* HCOOH* decomposition to HCOO* and H* on the (211) face of rhodium carrying 1.7 acetylacetonate groups per square nanometer, 1.78 nm² cell, acac: acetylacetonate: harmonic transition-state theory on RPBE//rev-vdW-DF2 log10 k_fwd (s⁻¹) at 200 °C 11.4, log10 k_fwd (s⁻¹) at 300 °C 11.7, log10 k_fwd (s⁻¹) at 400 °C 11.9, 300 °C reverse rate constant per site at unit coverages, log10(k/s⁻¹) 3.6